DFT results

C1 Rh6 Sc2 in Fm-3m was studied in r2SCAN, where its mass density equals 9.56 g/cm3, its energy above the lowest-energy combination of other phases equals -101 meV/atom, its atomization energy per atom equals 6.06 eV/atom and its density of states at the Fermi energy equals 0.56 per eV per atom.

cubic perovskite CsCaBr3 in Pm-3m was studied in r2SCAN, where its mass density equals 3.68 g/cm3, its energy above the lowest-energy combination of other phases equals -16 meV/atom and its atomization energy per atom equals 3.61 eV/atom. When CsCaBr3 (Pm-3m) is measured, the density is 3.72 g/cm³ (Eu2+-doped).

Within r2SCAN, B1 Cd1 Li1 S3 in P-6 is found to have a mass density of 3.15 g/cm3, an energy above the lowest-energy combination of other phases of 47 meV/atom and an atomization energy per atom of 3.79 eV/atom.

Within r2SCAN, I1 O3 Rb1 in Cc is found to have a mass density of 4.33 g/cm3, an energy above the lowest-energy combination of other phases of 60 meV/atom and an atomization energy per atom of 3.05 eV/atom. When I1 O3 Rb1 (R3m) is measured, the density is 4.56 g/cm³.

Within r2SCAN, Ba1 H1 Tl1 in Cmcm is found to have a mass density of 6.66 g/cm3, an energy above the lowest-energy combination of other phases of 83 meV/atom, an atomization energy per atom of 2.64 eV/atom and a density of states at the Fermi energy of 0.39 per eV per atom.

Within r²SCAN+rVV10, Fe1 Ga1 Na2 Te4 in I-42m is found to have a mass density of 5.05 g/cm3 and an atomization energy per atom of 3.07 eV/atom.

Within r2SCAN, ErScO3 in Pnma is found to have a mass density of 7.19 g/cm3 and an energy above the lowest-energy combination of other phases of 28 meV/atom.

Within r2SCAN, In6 Lu3 Y7 in P-62m is found to have a mass density of 6.62 g/cm3, an energy above the lowest-energy combination of other phases of 39 meV/atom, an atomization energy per atom of 4.01 eV/atom and a density of states at the Fermi energy of 1.10 per eV per atom.

Ba7 Mg1 in P4/mmm was studied in r2SCAN, where its mass density equals 3.33 g/cm3, its atomization energy per atom equals 2.02 eV/atom and its density of states at the Fermi energy equals 0.83 per eV per atom.

Within r2SCAN, La1 Na1 O6 W2 in Fm-3m is found to have a mass density of 8.46 g/cm3, an energy above the lowest-energy combination of other phases of 192 meV/atom, an atomization energy per atom of 6.23 eV/atom and a density of states at the Fermi energy of 0.37 per eV per atom.

Within LDA, BiSiB3O8 in P21/c is found to have a mass density of 5.30 g/cm3.

CsBr2F in P4mm was studied in r²SCAN+rVV10, where its mass density equals 4.02 g/cm3 and its atomization energy per atom equals 2.67 eV/atom.

Within r2SCAN, PbSiO4 in I41/amd is found to have a mass density of 7.13 g/cm3, an energy above the lowest-energy combination of other phases of 131 meV/atom and an atomization energy per atom of 5.00 eV/atom.

Br6 Cu2 Pt1 in R-3 was studied in r²SCAN+rVV10, where its mass density equals 5.91 g/cm3, its energy above the lowest-energy combination of other phases equals 13 meV/atom and its atomization energy per atom equals 2.95 eV/atom.

H2 O3 Ti1 in Pbam was studied in r2SCAN, where its mass density equals 3.14 g/cm3, its energy above the lowest-energy combination of other phases equals 77 meV/atom and its atomization energy per atom equals 5.09 eV/atom.

B2 YZn in Pm-3m was studied in PBE, where its mass density equals 5.58 g/cm3, its energy above the lowest-energy combination of other phases equals -54 meV/atom, its atomization energy per atom equals 3.01 eV/atom and its density of states at the Fermi energy equals 1.32 per eV per atom.

Within r2SCAN, B1 Ca1 Li1 in Pnma is found to have a mass density of 1.52 g/cm3, an atomization energy per atom of 3.33 eV/atom and a density of states at the Fermi energy of 0.437 per eV per atom.

Pt2 Ti1 in Immm was studied in r2SCAN, where its mass density equals 15.90 g/cm3, its energy above the lowest-energy combination of other phases equals 43 meV/atom, its atomization energy per atom equals 6.29 eV/atom and its density of states at the Fermi energy equals 0.57 per eV per atom.

Within r²SCAN+rVV10, Sb1 Sr1 Y1 in I4/mmm is found to have a mass density of 4.99 g/cm3, an energy above the lowest-energy combination of other phases of 29 meV/atom, an atomization energy per atom of 4.05 eV/atom and a density of states at the Fermi energy of 0.59 per eV per atom.

Within r2SCAN, F3 O2 Tl2 V1 in Cm is found to have a mass density of 6.07 g/cm3 and an atomization energy per atom of 4.46 eV/atom.

Within r2SCAN, Ce1 P5 in P2_1/m is found to have a mass density of 3.85 g/cm3, an energy above the lowest-energy combination of other phases of -15 meV/atom and an atomization energy per atom of 4.14 eV/atom.

Na1 Se3 Y1 Zn1 in R3m was studied in r²SCAN+rVV10, where its mass density equals 4.69 g/cm3, its energy above the lowest-energy combination of other phases equals 44 meV/atom and its atomization energy per atom equals 4.11 eV/atom.

CuSe2Cl in P21/c was studied in r²SCAN+rVV10, where its mass density equals 4.58 g/cm3, its energy above the lowest-energy combination of other phases equals -24 meV/atom and its atomization energy per atom equals 3.09 eV/atom.

Within r2SCAN, NaTcSiO6 in F-43m is found to have a mass density of 4.32 g/cm3, an energy above the lowest-energy combination of other phases of 333 meV/atom and an atomization energy per atom of 5.09 eV/atom.

Na4Al3Ge3O12I sodalite was studied in r2SCAN, where its mass density equals 3.05 g/cm3, its energy above the lowest-energy combination of other phases equals -17 meV/atom and its atomization energy per atom equals 5.07 eV/atom.

Within r²SCAN+rVV10, Ag1 Rb2 Se4 V1 in Fddd is found to have a mass density of 4.45 g/cm3, an energy above the lowest-energy combination of other phases of -27 meV/atom and an atomization energy per atom of 3.58 eV/atom.

Within r2SCAN, As2 Ca1 Li4 in P6_3/mmc is found to have a mass density of 2.87 g/cm3, an energy above the lowest-energy combination of other phases of 27 meV/atom and an atomization energy per atom of 2.99 eV/atom.

CaAu2BeGa in P4/nmm was studied in r2SCAN, where its mass density equals 9.08 g/cm3, its atomization energy per atom equals 3.59 eV/atom and its density of states at the Fermi energy equals 0.409 per eV per atom.

Au1 B3 Ti2 in P-3m1 was studied in r2SCAN, where its mass density equals 8.35 g/cm3, its atomization energy per atom equals 6.13 eV/atom and its density of states at the Fermi energy equals 0.274 per eV per atom.

Within r2SCAN, B1 H2 Si3 Th3 in P-62m is found to have a mass density of 7.80 g/cm3, an energy above the lowest-energy combination of other phases of 115 meV/atom, an atomization energy per atom of 5.32 eV/atom and a density of states at the Fermi energy of 0.34 per eV per atom.

Within r2SCAN, Ba1 Ca1 O6 Zr2 in P4_2mc is found to have a mass density of 5.43 g/cm3 and an atomization energy per atom of 6.81 eV/atom.

Ca2 Cd1 O6 W1 in R3 was studied in r2SCAN, where its mass density equals 5.98 g/cm3, its energy above the lowest-energy combination of other phases equals 32 meV/atom and its atomization energy per atom equals 5.64 eV/atom.